Computed values

| crystal | symmetry | system | functional | dopant acceptor ionization energy E_A − E_V [eV] | depth of the defect's deepest level from the nearer band edge [eV] |
|---|---|---|---|---|---|
| Cd₂Si₃Se₈ | P-4, no. 81 | Al_{Si} | r2SCAN, against HSE06's band edges | 0.64 | 0.64 |